Computed values

- zinc-blende cadmium sulfide (space group F-43m, No. 216), Se_S: DFT-HSE06 only stable charge state 0.00 e